Computed values

Calculations on Pb2Ge3C in Cm, #8 with DFT-PBEsol yield a density of electronic states g(E) within roughly 0.2 eV on either side of the Fermi level of 0.146 states/eV per atom.
With DFT-HSE06, we obtain for MgLa2FeSe6 in R-3, #148 a density of electronic states g(E) within roughly 0.2 eV on either side of the Fermi level of 0.170 states/eV per atom, a spin polarization near the Fermi level of -8.51 % and a maximum site-projected spin moment of 1.331 μ_B.